Simulation summary

Within PBE, Ba2SrMn5 in Ama2 is found to have a cell parameter a of 13.11 Å, a cell length b of 10.58 Å and a lattice parameter c of 6.043 Å.